{"compound": "amorphous In-Ga oxide (In:Ga = 1:2)", "system": "Ga atom (neighbours O at 1.82, 1.86, 1.88 and 1.89 Å; nearest metal Ga at 3.04 Å; 2.93 Å from the defect) at an O vacancy with one H 3.7 Å away (charge 0; as H on metal; the missing O was bonded to 3 Ga; the metals nearest to the vacant site are Ga at 1.7 Å, In at 2.2 Å, In at 2.3 Å, In at 3.0 Å and Ga at 3.4 Å)", "method": "LAK on r2SCAN geometries", "remark": "not checked against measurements; a learned potential made the glass; the isotropic part lacks core polarization; this form is never the stable one in HSE06", "isotropic ⁶⁹Ga hyperfine coupling [MHz]": 94.0, "principal ⁶⁹Ga hyperfine value (smallest in size) [MHz]": 90.0, "principal ⁶⁹Ga hyperfine value (middle in size) [MHz]": 91.0, "principal ⁶⁹Ga hyperfine value (largest in size) [MHz]": 101}
{"compound": "Ru(0001) with hcp-site O at one-quarter-monolayer coverage in a (2×2) arrangement", "system": "band of the C-H stretch of CH bonded to two C and Pt (the lower in wavenumber of 2 such; one mode per cell) at the reacting site after the step Pt(MeCp)Me3 → Pt(MeCp)Me2* + Me*, slab model with a cell area of 1.0 nm²", "method": "rev-vdW-DF2", "remark": "the product may have lower forms", "mean length of the stretching bonds [Å]": 1.103}
{"compound": "HfAl₂O₅ in the amorphous state", "system": "reaction Hf-O + H2 → Hf-H + H-O of one molecule with one Hf-O bond, averaged over 3 representative bonds", "method": "r2SCAN on r2SCAN+rVV10 geometries", "remark": "the same calculation in r2SCAN+rVV10 missed its lab check on reaction energies; a learned potential made the glass; the search is unsure in glasses with a metal; at some sites the attacked bond doesn't fully break", "reaction energy (from the free gas and the empty glass, negative if favourable) [eV]": 2.05}
{"compound": "uncovered TiN(100) substrate", "system": "one impact of a neutral 25 eV Kr atom, θ = 0°, aim point 0.1 Å from the topmost Ti, impact parameter 0.10 Å to an Ti at depth 0.2 Å and 0.10 Å to an N at depth 2.2 Å, T = 0 K, depth positive below the host's top atom, negative above", "method": "r2SCAN molecular dynamics", "remark": "one trajectory, not a mean", "kinetic energy of the projectile (at 77.2 fs) [eV]": 0.32, "kinetic energy of the projectile (at 110.7 fs) [eV]": 3.33, "kinetic energy of the projectile (at 131.1 fs) [eV]": 5.57, "kinetic energy of the projectile (at 148 fs) [eV]": 5.91, "kinetic energy of the projectile (at 185.3 fs) [eV]": 5.93, "kinetic energy of the projectile (at 202.2 fs) [eV]": 5.91}
{"compound": "clean Re(0001)", "system": "ordered monolayer of the carboxylic acid C7H6O2 (R-COOH → RCOO* + ½ H2, R = phenyl), coverage 4.36 molecules nm⁻², 2 per surface cell", "method": "optB88-vdW on rev-vdW-DF2 geometries", "remark": "not checked against measurements; noisy by about 0.05 eV", "work function of the uncoated surface [eV]": 5.26}
{"compound": "Mo(CO)₆* → Mo(CO)₅* + CO* on Si-terminated Mo₅Si₃(110)", "method": "harmonic transition-state theory on rev-vdW-DF2", "remark": "this method missed its lab check on barriers", "log10 of the forward rate constant in s⁻¹ (200 °C)": 6.2, "log10 of the forward rate constant in s⁻¹ (300 °C)": 7.2, "log10 of the forward rate constant in s⁻¹ (400 °C)": 7.8, "log10 of the reaction probability per collision from the gas (300 °C)": -6.4}
{"compound": "short-circuited TiN(111)/Hf₀.₅Zr₀.₅O₂(001)/TiN(111) capacitor with a polar Pca2_1 film and Ti-terminated electrodes", "system": "8 cation planes thick, ordered alloy, rock-salt TiN strained to fit the film, abrupt single-domain model, polarization counted from cubic fluorite, with 1/2 O removed and 1/2 N added for each outermost cation at its top interface, polarized away from the top interface", "method": "TASK on r2SCAN+rVV10 geometries", "remark": "the same calculation in HSE06 missed its lab check; the film became distorted at an interface", "electron barrier (interface that the polarization points away from) [eV]": 1.35, "electron barrier (interface that the polarization points toward) [eV]": 0.53, "hole barrier (interface that the polarization points away from) [eV]": 3.95, "hole barrier (interface that the polarization points toward) [eV]": 4.77}
{"compound": "bare GaN(10-10)", "system": "F atom (bonded to C; one of 6 alike) of intact adsorbed hexafluoroacetylacetone (enol), coverage 1.01 per nm²", "method": "r2SCAN ΔSCF on r2SCAN+rVV10 geometries", "remark": "its lab check passed, but had no case like this; at best metastable, as a reacted form is lower", "core-level F 1s binding energy (from the vacuum level of the adsorbate-free surface, calibrated to one measured line) [eV]": 692.76}
{"compound": "alpha-quartz SiO2", "space_group": "P3221", "system": "Hf on Si's site next to N on O's site, charge +2, spin 1/2, about C1 symmetry, nucleus: O with 2 Si at 1.58 to 1.61 Å, 3.46 Å from the atom with the most spin", "method": "r2SCAN on HSE06 geometries", "remark": "in a test radical the isotropic part was over 25% off the all-electron value", "isotropic ¹⁷O hyperfine coupling a [MHz]": -2.73, "axial ¹⁷O hyperfine coupling b (A∥ = a + 2b) [MHz]": -3.07}
{"compound": "4H-carborundum", "system": "substitutional vanadium on the silicon site complexed with the carbon vacancy, 4H polytype, charge +1, spin 1, on the hexagonal site of C and the hexagonal site of Si, about C3v symmetry, nucleus: C with 4 Si at 1.86 to 1.91 Å, 3.48 Å from the atom with the most spin, mean of 6 alike", "method": "HSE06", "principal ¹³C hyperfine value (smallest in size) [MHz]": 0.88, "principal ¹³C hyperfine value (middle in size) [MHz]": 1.01, "principal ¹³C hyperfine value (largest in size) [MHz]": 4.85, "core-polarization part of the isotropic ¹³C hyperfine coupling [MHz]": -1.12}
{"compound": "low-density non-crystalline InGaZnO₄ (mass density 5.53 g/cm³)", "system": "Ga atom (with a share of the trapped electrons; neighbours O at 1.87, 1.90 and 1.93 Å; nearest metal In at 2.72 Å; 1.76 Å from the defect) at an O vacancy (charge 0; the missing O was bonded to 2 In and 2 Ga; nearest metals Ga at 1.8 Å, In at 1.9 Å, Ga at 2.4 Å, In at 2.6 Å and Ga at 3.4 Å)", "method": "LAK ΔSCF on r2SCAN geometries", "remark": "not checked against measurements; a learned potential made the glass", "core-level Ga 2p binding-energy shift (relative to its element's mean in the defect-free film) [eV]": -0.94}
{"compound": "clean Si(100)-p(2×2) with buckled dimers", "system": "one impact of a neutral 50 eV Xe atom, incident perpendicular to a 0 K slab, targeted 0.1 Å from the uppermost Si atom, undeflected path passing 0.10 Å from a top Si atom and 1.82 Å from one 1.4 Å below the top", "method": "r2SCAN molecular dynamics", "remark": "not checked against measurements; the slab is thin for this impact; not converged with the k-mesh; one trajectory, not a mean", "relaxed depth of the Xe that stays (below the host's highest atom, negative above it) [Å]": 4.4, "distance from the Xe that stays to the nearest Si atom (after relaxing) [Å]": 3.01, "number of the slab's bonds left broken (between the atoms that remain, after relaxing)": 15, "number of new bonds in the slab (between the atoms that remain, after relaxing)": 26}
{"compound": "tetragonal (P42/nmc) ZrO2 with Nd on 6.25% of the cation sites and compensating vacancies on 1.56% of the O sites", "system": "clamped to the polar phase's (111) plane at +2% biaxial strain, in its own lowest orientation, one quasi-random Zr30Nd2O63 cell", "method": "r2SCAN+rVV10", "remark": "the tetragonal cell is distorted, and is tetragonal only on average", "effective coordination number of Nd": 7.7, "mean bond length of Nd [Å]": 2.407, "effective coordination number of Zr": 6.4, "mean bond length of Zr [Å]": 2.146, "effective coordination number of O": 3.3, "mean bond length of O [Å]": 2.156}
{"compound": "ordered Hf₀.₅Zr₀.₅O₂", "space_group": "#7", "system": "substitutional fluorine on the oxygen site complexed with substitutional lanthanum on the zirconium site, polar orthorhombic phase, Hf and Zr in alternate (001) planes, charge -1, spin 1/2, on the O site with 1 Hf and 2 Zr at a mean 2.11 Å, about C1 symmetry, nucleus: O with 2 Zr at 2.01 to 2.21 Å and 1 Hf at 2.08 Å, 2.21 Å from the atom with the most spin", "method": "DD-PBE0 on HSE06 geometries", "remark": "this charge is never the stable one", "isotropic ¹⁷O hyperfine coupling a [MHz]": -4.20, "axial ¹⁷O hyperfine coupling b (A∥ = a + 2b) [MHz]": -3.40, "quadrupole coupling eQVzz/h of ¹⁷O [MHz]": 1.86, "net spin on the atom (in its Voronoi cell) [electrons]": 0.052}
{"compound": "HfF4(100)", "system": "reaction Hf* + N2H4(g) → Hf(N2H4)* at a top Hf atom (originally bonded to 6 F), 1.52 nm² cell", "method": "RPBE//r2SCAN+rVV10", "remark": "not checked against measurements", "reaction energy of the ligand's uptake [eV]": -0.68}
{"compound": "individual platinum atom adsorbed on the (110) surface of tantalum under an equibiaxial compressive strain of 1.5%", "method": "transition-state theory on r2SCAN+rVV10", "remark": "not checked against measurements", "rate per path of hopping in the easiest direction (25 °C) [s⁻¹]": 15, "rate per path of hopping in the easiest direction (100 °C) [s⁻¹]": 2300, "rate per path of hopping in the easiest direction (250 °C) [s⁻¹]": 720000, "rate per path of hopping in the easiest direction (400 °C) [s⁻¹]": 1.7e+07}
{"compound": "h-boron nitride", "system": "antisite boron on the nitrogen sublattice complexed with substitutional magnesium on the boron site, using measured cell parameters, net charge +1", "method": "r2SCAN", "remark": "the vacancy's electrons may be shared out unevenly", "Bader charge of B (one atom 2.9 Å from the defect's centre) [e]": 2.18, "Bader charge of N (mean over 2 atoms 3.0 Å from the defect's centre) [e]": -2.26, "Bader charge of B (mean over 2 atoms 3.5 Å from the defect's centre) [e]": 2.20, "Bader charge of N (one atom 3.6 Å from the defect's centre) [e]": -2.24}
{"compound": "RuAl(110)/Pca2_1-Hf₀.₅Zr₀.₅O₂(001)/RuAl(110) heterostructure under short-circuit boundary conditions", "system": "8 cation planes thick, ordered alloy, CsCl-type RuAl strained to fit the film, abrupt single-domain model, polarization counted from cubic fluorite, with 1/2 O added for each outermost cation at its top interface, polarized away from the top interface, planes counted from the interface that the polarization points away from", "method": "r2SCAN+rVV10", "remark": "not checked against measurements", "density of states at the Fermi level in cation plane 7 [per eV per cation]": 0.0050, "density of states at the Fermi level in cation plane 8 [per eV per cation]": 0.098}
{"compound": "isolated Zn atom on defective free-standing ML 1T-TiS₂ (one V_S, upper S sublayer)", "method": "RPBE on r2SCAN+rVV10 geometries", "remark": "not checked against measurements; assumes that the spin changes freely", "barrier to pass through the sheet from where it lands (from above) [eV]": 1.94, "barrier to pass through the sheet from where it lands (from below) [eV]": 1.56}
{"compound": "CdTe (F-43m) with P on 1.56% of the Te sites (2.3×10²⁰ cm⁻³)", "system": "periodic array of neutral dopants, at the undoped r2SCAN+rVV10 lattice, no spin-orbit coupling", "method": "LAK on r2SCAN geometries", "remark": "not checked against measurements", "shift of the valence band edge on doping (aligned at the host's cores) [eV]": 0.033, "spectral weight kept by the valence band edge [%]": 96, "share of the valence band edge on P [%]": 3.0, "shift of the conduction band edge on doping (aligned at the host's cores) [eV]": 0.012, "spectral weight kept by the conduction band edge [%]": 100, "share of the conduction band edge on P [%]": 0.7}
{"compound": "iridium monosilicide (IrSi)", "space_group": "#62", "system": "vacancy-mediated migration of palladium, replacing iridium, paired with an iridium vacancy, b the shortest and c the longest axis", "method": "PBEsol on r2SCAN geometries", "remark": "not checked against measurements", "solute-vacancy binding energy (positive if they attract) [eV]": 0.03}
{"compound": "amorphous In-Ga-Zn oxide (In:Ga:Zn = 1:1:2)", "system": "O atom (neighbours Zn at 1.96 Å (which has 5 O), Zn at 1.99 Å (3 O), Zn at 2.00 Å (3 O), Zn at 2.00 Å (4 O); 2.54 Å from the defect) at an O vacancy holding one H (charge -1; as H on metal; the missing O was bonded to 2 Ga and 1 Zn; nearest metals Ga at 1.5 Å, Ga at 1.7 Å, Zn at 2.1 Å, Zn at 3.2 Å and Zn at 3.4 Å)", "method": "r2SCAN", "remark": "not checked against measurements; a learned potential made the glass; metals trap two of the electrons, and in HSE06 such forms are almost never as stable as charge +1; without the cell's charged background, about 0.2 eV higher per unit of positive charge; with the core hole its sign may differ", "initial-state O 1s binding-energy shift (relative to its element's mean in the defect-free film) [eV]": -0.57, "initial-state O 1s binding-energy shift (relative to the same atom without the defect) [eV]": -0.59}
{"compound": "(0001)-oriented β-Si₃N₄ with 6.0 NH₂ and 6.0 NH surface species per nm²", "system": "band of the skeletal bend at CH bonded to two C and Ru (mixed with the skeletal bend at Ru bonded to six C and N; skeletal bend at C bonded to O and Ru; the lower in wavenumber of 2 such; 2 modes per cell) at the reacting site after the step Ru(chd)(CO)3 → Ru(chd)(CO)2* + CO (chd = 1,3-cyclohexadiene), slab model with a cell area of 1.5 nm²", "method": "rev-vdW-DF2", "remark": "not checked against measurements; the product may have lower forms", "infrared intensity (per cell, field normal to the surface) [km/mol]": 8.3}
{"compound": "amorphous indium gallium zinc oxide with an atomic ratio of In:Ga:Zn = 3:1:1", "system": "O atom (neighbours Ga at 1.82 Å (which has 4 O), Zn at 1.97 Å (4 O), In at 2.11 Å (5 O)), undefected host, quenched structure no. 7, broadening width 1 eV, energies corrected to reproduce the experimental peak in ZnO", "method": "LAK with a full core hole on r2SCAN geometries", "remark": "not checked against measurements; a learned potential made the glass", "peak cross-section of the O K-edge absorption (1st of 3 peaks) [Mb]": 0.95, "peak cross-section of the O K-edge absorption (2nd of 3 peaks) [Mb]": 0.98, "peak cross-section of the O K-edge absorption (3rd of 3 peaks) [Mb]": 0.47}
{"compound": "clean Cu(100)", "system": "ordered monolayer of the carboxylic acid C8H8O2 (R-COOH → RCOO* + ½ H2, R = benzyl), coverage 4.51 molecules nm⁻², 2 per surface cell", "method": "rev-vdW-DF2", "remark": "this kind of calculation missed its lab check", "monolayer thickness (from the uncoated surface's top atom to the molecules', not counting H) [Å]": 7.3}
{"compound": "subsurface F interstitial in Mo(111)", "system": "least strongly bound atom of the F adlayer (9.7 nm⁻², 5 per cell), lowest-energy site at a depth of 2.15 to 4.3 Å, other adatoms remaining on the surface", "method": "RPBE on rescaled rev-vdW-DF2 geometries", "remark": "the same calculation in rev-vdW-DF2 missed its lab check on pure metals; metastable, as a structure with another adatom moved lies lower", "energy relative to F on the surface [eV]": 5.03}
{"compound": "Ge dangling bond (backed by two Si and one Ge) with added NH2 near the interface of SiO2 on relaxed Si0.5Ge0.5(001)", "system": "d_int = 0.9 Å (in Si₀.₅Ge₀.₅, from interface #1)", "method": "r2SCAN", "remark": "one site in one model; the site was built around H, so may be tight; a lower structure may be missing; not checked against measurements", "passivation reaction energy (negative if exothermic) exchanging atoms with N2 molecules and H2 molecules (Fermi level at mid-gap of Si0.5Ge0.5) [eV]": -1.46, "passivation reaction energy (negative if exothermic) from NH3, releasing 1/2 H2 (Fermi level at mid-gap of Si0.5Ge0.5) [eV]": -0.47}
{"compound": "CHCHCCHO adsorbed on Rh(100)", "method": "optB88-vdW//rev-vdW-DF2", "remark": "the same calculation in rev-vdW-DF2 missed its lab check", "formation energy (against CH4(g), H2O(g) and H2(g)) [eV]": 3.46}
{"compound": "gaseous RuS2", "system": "name: ruthenium disulfide", "method": "G0W0@ωB97X-D3(BJ)//ωB97X-D3(BJ)", "remark": "not checked against measurements; a ground state's spin is unsure", "binding energy of occupied level 1 (counted from the highest, with levels of like energy grouped) [eV]": 8.5, "binding energy of occupied level 2 (counted from the highest, with levels of like energy grouped) [eV]": 8.8, "binding energy of occupied level 3 (counted from the highest, with levels of like energy grouped) [eV]": 9.2, "binding energy of occupied level 4 (counted from the highest, with levels of like energy grouped) [eV]": 9.3, "binding energy of occupied level 5 (counted from the highest, with levels of like energy grouped) [eV]": 9.5, "binding energy of occupied level 6 (counted from the highest, with levels of like energy grouped) [eV]": 10.1}
{"compound": "moly disulfide (MoS₂)", "system": "lattice Mo atom given an initial recoil energy, 2H polytype, 6-fold S-coordinated, 150-atom supercell at 0 K, r2SCAN+rVV10 lattice constants, recoil along [-0.32 1 -0.68 -0.47], 16° from the nearest bond direction, impact parameter 0.7 Å to the S atom 2.3 Å ahead, single trajectory at a 22.6 eV recoil", "method": "r2SCAN molecular dynamics", "potential energy over the perfect crystal's (at 69.69 fs) [eV]": 16.12, "potential energy over the perfect crystal's (at 100.7 fs) [eV]": 16.55, "potential energy over the perfect crystal's (at 154.67 fs) [eV]": 17.27, "potential energy over the perfect crystal's (at 228.66 fs) [eV]": 18.00, "potential energy over the perfect crystal's (at 339.07 fs) [eV]": 16.41, "potential energy over the perfect crystal's (at 513.51 fs) [eV]": 14.78}
{"compound": "hydroxylated monoclinic HfO2(001), with 7.6 bridging OH per nm²", "system": "surface Hf atom (bonded to 6 O, and to S of the adsorbate; 1.1 Å below the adsorbate-free surface's top heavy atom) beside intact adsorbed H2S, coverage 0.95 per nm²", "method": "r2SCAN+rVV10", "shortest bond length Hf-O [Å]": 1.99, "longest bond length Hf-O [Å]": 2.24, "bond length Hf-S (to the adsorbate) [Å]": 2.87}
{"compound": "indium zinc oxide (amorphous, 1 In per 2 Zn)", "system": "In atom (bonded to 5 O; 3.73 Å from the defect) at an O vacancy (charge +2; the missing O was bonded to 2 In and 2 Zn; nearest metals Zn at 2.1 Å, Zn at 2.3 Å, In at 2.4 Å, In at 2.4 Å and Zn at 2.8 Å)", "method": "LAK on r2SCAN geometries", "remark": "such values missed their lab check, which had only other elements; a learned potential made the glass; includes a lasting rearrangement of the glass", "quadrupole coupling C_Q of ¹¹⁵In [MHz]": -149}